Calculated properties

β-Ga2O3 [C2/m, monoclinic], diffusion of the Mg_Ga-Vac_Ga complex, path: the lowest for long-range travel along one line, charge -4 by r2SCAN meta-GGA (remark: the pair may not be bound; a rival form or path lies close; not checked against measurements) -> migration volume (positive if pressure raises the barrier) -3.1 Å³, slope of the migration barrier with tensile biaxial strain in the (001) plane 44 meV/%, slope of the migration barrier with tensile strain under uniaxial stress along [100] 96 meV/%